compound, symmetry, method, remark, result
cubic Ga6 Ir1 Na4 Pt6, "Im-3m, No. 229", r2SCAN meta-GGA, -, energy of formation -0.53 eV/atom
BiTh3N3, C2/m, r2SCAN meta-GGA, -, shear modulus 47 GPa; Young's modulus 124 GPa
trigonal Ag5 Cr3 O12, "P-3m1, No. 164", r2SCAN meta-GGA, -, net moment 0.00 μB/atom
hexagonal Pd1 Tb1 Tl1, "P-62m, No. 189", r2SCAN meta-GGA, 4f moments left out, net moment 0.00 μB/atom